According to DFT-PBEsol, the band of the symmetric C-H stretch of CH3 bonded to C (mixed with the symmetric C-H stretch of CH2 bonded to C and N; 2 modes per cell) at the reacting site after the step O-H* + SiMe3(NEt2) → O-SiMe2(NEt2)* + CH4 on hydroxylated (101) face of α-cristobalite SiO₂ with 4.9 OH nm⁻² present as single silanols (slab model with a cell area of 1.6 nm²) (remark: such values missed their lab check in r2SCAN+rVV10; the product may have lower forms) has a harmonic wavenumber (intensity-weighted mean) of 2954 cm-1.